hauerite (MnS2) in Pa-3, (210) surface
functional: r2SCAN+rVV10
remark: may be polar
specific surface energy: 0.7 J m⁻²

Ba₂SrSeO₆ (331) in Fm3̄m
functional: r²SCAN
specific surface energy: 1.0 J m⁻²

Ag₄TaSb₃O₁₂ (101̄1) in R3m
functional: r²SCAN
specific surface energy: 1.1 J m⁻²

MnFeAl in I4mm, (105) surface
functional: r²SCAN
specific surface energy: 1.9 J m⁻²

Ti₆VFe₅N₂ (101̄1) in R3̄m
functional: r²SCAN
specific surface energy: 2.2 J m⁻²

ZrNb₃Fe₈ (210) in P4̄m2
functional: r²SCAN
specific surface energy: 2.7 J m⁻²

Ta₄Mn₅CoAl₂ (203̄) in C2/m
functional: r²SCAN
specific surface energy: 2.7 J m⁻²

FePdP (201) in Pnma
functional: r²SCAN
specific surface energy: 1.3 J m⁻²

VCoSb (111) in F4̄3m
functional: r2SCAN+rVV10
specific surface energy: 1.7 J m⁻²

Ni₂Mo₃O₈ (101̄0) in P6₃mc
functional: r²SCAN
specific surface energy: 1.9 J m⁻²

TaNb₄Fe₄P₄ (130) in I4/m
functional: r²SCAN
specific surface energy: 2.4 J m⁻²

Ti3Ir8Ga in P4/mmm, (113) surface
functional: r²SCAN
specific surface energy: 2.5 J m⁻²

LiHg₂GaS₄ (103) in I4̄
functional: r2SCAN+rVV10
specific surface energy: 0.6 J m⁻²

Cr3BC in Cmcm, (131) surface
functional: r²SCAN
specific surface energy: 2.6 J m⁻²

3C-silicon carbide (111) in F4̄3m
functional: r²SCAN
remark: may be polar
specific surface energy: 4.2 J m⁻²
expt.: SiC (hexagonal, P63mc): mean surface energy = 3 J/m²

Nb₁₅Al₃Sn₂ (011̄8) in R3̄
functional: r²SCAN
specific surface energy: 2.1 J m⁻²

vanadium monoxide (023) in Cmcm
functional: r²SCAN
specific surface energy: 1.7 J m⁻²

Ta3O in R-3c, (01-15) surface
functional: r²SCAN
specific surface energy: 2.1 J m⁻²

LaMoO₃ (010) in Pnma
functional: r²SCAN
remark: may be polar
specific surface energy: 1.6 J m⁻²

antifluorite Rh₂As (111)
functional: r²SCAN
specific surface energy: 1.6 J m⁻²

MgAlNbWN₄ (001) in Pmma
functional: r²SCAN
remark: may be polar
specific surface energy: 2.6 J m⁻²

LiCa₄B₃N₆ (100) in Im3̄m
functional: r²SCAN
remark: may be polar
specific surface energy: 1.7 J m⁻²

praseodymium trihydride (510) in C2/m
functional: PBEsol
specific surface energy: 0.8 J m⁻²

LiZnIn₃Bi₄ (011̄1) in P3m1
functional: r2SCAN+rVV10
specific surface energy: 0.4 J m⁻²